When F_O in amorphous In-Ga-Zn-O (In:Ga:Zn = 2:3:1) (in place of an O atom that was bonded to Ga at 1.86 and 2.06 Å and In at 2.20 and 2.23 Å, Fermi level at the bottom of the conduction band, with 1/2 F2 and 1/2 O2 as references) is calculated with HISS (remark: a learned potential made the glass; not checked against measurements; one site in one model), the energy of formation for charge state +1 is 0.50 eV. When HCO on (CH3)3CN/Mo(110) at a precoverage of 2.9 (CH3)3CN/nm² (in-plane cell area 1.75 nm²) is calculated with RPBE//rev-vdW-DF2 (remark: the same calculation in rev-vdW-DF2 missed its lab check on clean surfaces), the reaction energy to form it from the gases CH4, H2O and H2 is 1.50 eV. We ran DFT-r2SCAN on C interstitial near the interface of SiO2 on the (0001) and (000-1) faces of 4H-SiC, model 3 (0.6 Å into the amorphous SiO2 from interface 2, the C face, (000-1), of 4H-SiC against SiO2, bonded to 1 C + 1 O at charge +2, bonded to 1 C + 1 H + 1 O + 1 Si at charge -2, Fermi level at the VBM of 4H-SiC, against graphite) (remark: one site in one model; includes a wider rearrangement of the stack; the defect moves or rebonds away from this site; not checked against measurements) and found that its formation energy for a defect charge of -2 is 7.45 eV. When CoF adsorbed on Co/Si-terminated CoSi2(110) is calculated with r2SCAN+rVV10//rev-vdW-DF2 (remark: the same calculation in rev-vdW-DF2 missed its lab check; some starts fell apart, so it may be short-lived), the energy of formation from Co(s), HF(g) and H2(g) is -0.28 eV. When SiH2Cl* on Co/Si-terminated CoSi(100) bearing 0.6 pre-adsorbed 1,4-diisopropyl-1,4-diazabutadiene (iPr-dad) molecules per nm² (1.56 nm² cell, iPr-dad: 1,4-diisopropyl-1,4-diazabutadiene) is calculated with optB88-vdW//rev-vdW-DF2 (remark: the same calculation in rev-vdW-DF2 missed its lab check on clean surfaces), the reaction energy to form it from the gases SiH4, HCl and H2 is -2.27 eV. When SiH3 adsorbed on Ru/Si-terminated CsCl-type RuSi(110) precovered with 12.3 F per nm² (0.97 nm² cell) is calculated with RPBE//rev-vdW-DF2 (remark: the same calculation in rev-vdW-DF2 missed its lab check on clean surfaces; the surface itself rearranges; the layer rearranges into a lower form than its reference; may include a further rebuilding of the surface), the formation energy with SiH4(g) and H2(g) as reference states is 0.50 eV and the ΔΔE_ads vs. clean surface (positive = weaker binding) is 1.32 eV. We ran HISS on oxygen interstitial near the interface between monoclinic HfO2(001) and amorphous SiO2 (0.1 Å into the monoclinic HfO2 from interface 1, bonded to 1 O at charge +2, bonded to 2 Si at charge -2, Fermi level at the VBM of monoclinic HfO2, against O2 molecules) (remark: one site in one model; includes a wider rearrangement of the stack; not converged with the cell's size; its depth differs with its charge; not checked against measurements) and found that its formation energy for a defect charge of -2 is 6.36 eV. We ran DFT-r2SCAN on nitrogen on the oxygen site near the Al2O3/GaN(0001) interface (0.8 Å into the amorphous Al2O3 from interface 1, the Ga face, (0001), of GaN against Al2O3, at a site bonded to 2 Al + 1 Ga, Fermi level at the VBM of GaN, against N2 molecules and O2 molecules) (remark: one site in one model; not checked against measurements) and found that its formation energy for a defect charge of +1 is 4.70 eV, its formation energy for a defect charge of 0 is 4.93 eV and its formation energy for a defect charge of -1 is 5.71 eV. We ran RPBE//rev-vdW-DF2 on adsorbed CHC(C)O on Al/Ru-terminated RuAl(110) (remark: the same calculation in rev-vdW-DF2 missed its lab check) and found that its reaction energy to form it from the gases CH4, H2O and H2 is 5.35 eV. We ran DD-PBE0 on a single F-for-O substitution in a low-density model of amorphous InGaZnO4 at 4.75 g/cm³ (former O site (originally 3 × Zn at 1.95/2.00/2.05 Å, 1 × In at 2.06 Å), E_F at CB edge, vs. 1/2 F2 and 1/2 O2) (remark: a learned potential made the glass; not checked against measurements; one site in one model) and found that its energy of formation for charge state +1 is -0.57 eV. We ran RPBE//rev-vdW-DF2 on CH2 adsorbed on the Ru(0001) surface precovered with 11.8 × 10^14 O atoms/cm² (in-plane cell area 1.02 nm²) (remark: the same calculation in rev-vdW-DF2 missed its lab check on clean surfaces) and found that its formation energy with CH4(g) and H2(g) as reference states is 1.89 eV and its ΔΔE_ads vs. clean surface (positive = weaker binding) is 0.94 eV. We ran DFT-r2SCAN on interstitial O atom in the vicinity of the a-SiO2/a-InGaZnO4 interface (1.8 Å into the amorphous SiO2 from interface 1, bonded to 2 Si at charge +2, bonded to 2 Si at charge -2, Fermi level at the VBM of amorphous InGaZnO4, against O2 molecules) (remark: one site in one model; includes a wider rearrangement of the stack; the defect moves or rebonds away from this site; not converged with the cell's size; an unsure charge correction; its depth differs with its charge; not checked against measurements) and found that its formation energy for a defect charge of +2 is 1.11 eV.